* Y₅Rh₆Zn in Immm, #71: r2SCAN reflectance dip wavelength 440 nm, R_min at the reflectivity dip 35 %
* Ba2IrAgZn6 in Fm-3m: r2SCAN reflectance dip wavelength 570 nm, R_min at the reflectivity dip 41 %
* LaPd₂Ag in R3̄m, #166: r2SCAN reflectance dip wavelength 500 nm, R_min at the reflectivity dip 42 %
* Mo5B3 in I4/mcm: r2SCAN reflectance dip wavelength 460 nm, R_min at the reflectivity dip 46 %
* AgZn₅Al₂ in Pbam, #55: r2SCAN reflectance dip wavelength 480 nm, R_min at the reflectivity dip 72 %
* LaMg₂GeSi in I4mm, #107: r2SCAN reflectance dip wavelength 440 nm, R_min at the reflectivity dip 46 %
* Ba₃Ag₂Al₇ in R3̄m, #166: r2SCAN reflectance dip wavelength 430 nm, R_min at the reflectivity dip 54 %
* TbPuPBr₂ in P3m1, #156: r2SCAN+rVV10 reflectance dip wavelength 580 nm, R_min at the reflectivity dip 15 %
* CaNi₆P₄ in P6̄m2, #187: r2SCAN reflectance dip wavelength 400 nm, R_min at the reflectivity dip 36 %
* SmCuIn in P6̄2m, #189: r2SCAN reflectance dip wavelength 440 nm, R_min at the reflectivity dip 44 %
* CaMgTl2 in Fm-3m: r2SCAN reflectance dip wavelength 420 nm, R_min at the reflectivity dip 39 %
* V2MoGe in P42/mmc: r2SCAN reflectance dip wavelength 420 nm, R_min at the reflectivity dip 57 %